First-principles data

crystal  symmetry  method  N(E<sub>F</sub>) [per eV per atom]
BaIn<sub>2</sub>PdRh  No. 129  DFT-r2SCAN  0.57